formula; symmetry; method; C33 [GPa]; C44 [GPa]; ν_VRH; aggregate compressional wave velocity VP [km s⁻¹]; polycrystalline shear wave velocity [km s⁻¹]; Debye characteristic temperature from elastic data [K]
ordered Hf1.5Ti0.5Pd; P4mm; DFT-PBEsol; 175.4; 81.93; 0.320; 4.340; 2.231; 283.8
CaCu4Zn2; I4/mmm; DFT-PBEsol; 186.7; 29.30; 0.336; 4.580; 2.276; 313.1